DFT results

Formula	Space group	System	Theory	Remark	Result
Fe-Ga compound FeGa5	No. 140	substitutional In on the Ga site (2-fold site), 1 in every 20 substituted	r²SCAN	doubtful	degree of spin polarisation around EF -32.70 %; total spin moment per cell 6.663 μ_B; largest local magnetic moment (spin contribution) 1.838 μ_B
ZrFeH	Pmma	-	HSE06	-	degree of spin polarisation around EF 16.35 %; largest local magnetic moment (spin contribution) 2.483 μ_B
ScCu2O4	C2/c	-	r2SCAN+D3(BJ)-ATM	-	degree of spin polarisation around EF 89.42 %; largest local magnetic moment (spin contribution) 0.349 μ_B
Fe-Zn compound FeZn2	No. 63	(001)-oriented surface, d_slab = 6.3 Å	HSE06	doubtful	degree of spin polarisation around EF -0.51 %
TbB6	Pm-3m	(111) surface, 9.4 Å film	GGA-PBEsol	-	degree of spin polarisation around EF -93.43 %; largest local magnetic moment (spin contribution) 5.739 μ_B
Fe-Ir-Pt compound FeIr6Pt	No. 123	neutral missing Pt atom, 32-atom host supercell	HSE06	doubtful: the cells may be in different spin or electronic states, so their differences needn't come from the stated change	degree of spin polarisation around EF 0.70 %; total spin moment per cell 18.73 μ_B
Co-Pt compound Co5Pt2	No. 12	(100)-oriented surface, d_slab = 8.0 Å	r²SCAN	doubtful	degree of spin polarisation around EF -62.94 %
Fe-Ag-Al compound Fe2AgAl3	No. 123	(110)-oriented surface, d_slab = 8.1 Å	r²SCAN	doubtful	degree of spin polarisation around EF -28.12 %
Mg-Mn-Pd compound Mg2MnPd3	No. 164	(10-10)-oriented surface, d_slab = 3.8 Å	GGA-PBEsol	not the ground state	degree of spin polarisation around EF -6.25 %
MgMnAu2	Fm-3m	(110) surface, 9.0 Å film	GGA-PBEsol	-	degree of spin polarisation around EF -17.41 %; largest local magnetic moment (spin contribution) 4.088 μ_B
zirconium vanadium indium carbide (Zr3VIn2C2)	No. 156	substitutional P on the C site (next to 3 V and 3 Zr), 1 in every 8 substituted	r2SCAN+D3(BJ)-ATM	-	degree of spin polarisation around EF -0.03 %; largest local magnetic moment (spin contribution) 1.391 μ_B
Mn-Ni compound Mn3Ni2	No. 123	(110)-oriented surface, d_slab = 7.8 Å	AM05	doubtful	degree of spin polarisation around EF -30.33 %
Yb-Fe compound YbFe2	No. 194	substitutional Co on the Fe site (site 1 of 2), 12.5% Co-doped	GGA-PBEsol	-	degree of spin polarisation around EF -34.95 %; largest local magnetic moment (spin contribution) 1.677 μ_B
nickel germanide (Ni8Ge)	No. 139	neutral H in an interstitial position, 27-atom host supercell	r2SCAN+rVV10	doubtful: the average over energy may be far from the value at the Fermi level itself, and can even change the other way	degree of spin polarisation around EF -57.64 %
ordered W0.75Mo0.25C	-	(100) surface slab, ~7 Å thick ({11-20} of the parent hexagonal lattice), outermost Mo replaced by Cr	r²SCAN	doubtful	degree of spin polarisation around EF -11.25 %; largest local magnetic moment (spin contribution) 1.944 μ_B
barium scandium iron oxide (Ba3ScFe2O9)	No. 164	neutral missing Ba atom (site 2 of 2), 30-atom host supercell	r²SCAN	doubtful	degree of spin polarisation around EF -14.56 %
Fe-Ni compound FeNi6	No. 148	(10-11)-oriented surface, d_slab = 4.1 Å	r²SCAN	doubtful	degree of spin polarisation around EF -73.51 %
cubic FeBaO3	No. 221	substitutional Lu on the Ba site, 1 in every 8 substituted	HSE06	doubtful	degree of spin polarisation around EF 99.94 %
V3Co13	Amm2	-	WC	doubtful: the average over energy may be far from the value at the Fermi level itself, and can even change the other way	degree of spin polarisation around EF -25.65 %
Pt-Ni-Cu compound PtNi2Cu3	No. 8	(010)-oriented surface, d_slab = 3.9 Å	HSE06	doubtful	degree of spin polarisation around EF -3.51 %
Mn-Au-Cu compound MnAu12Cu3	No. 123	neutral Cu-on-Au antisite (site 1 of 5), 32-atom host supercell	r²SCAN	-	degree of spin polarisation around EF -6.00 %; total spin moment per cell 9.246 μ_B; largest local magnetic moment (spin contribution) 4.430 μ_B
Fe-Pt compound FePt3	No. 194	-	HSE06	doubtful	degree of spin polarisation around EF -22.79 %
hafnium zirconium vanadium selenide (HfZrVSe6)	No. 146	-	rev-vdW-DF2	-	degree of spin polarisation around EF 66.12 %; largest local magnetic moment (spin contribution) 1.232 μ_B
magnesium tantalum manganese nitride (Mg4Ta3MnN8)	No. 166	substitutional P on the N site (next to 3 Mg and 3 Ta), 1 in every 16 substituted	GGA-PBEsol	doubtful: the cells may be in different spin or electronic states, so their differences needn't come from the stated change	degree of spin polarisation around EF 11.97 %; total spin moment per cell 3.183 μ_B; largest local magnetic moment (spin contribution) 3.057 μ_B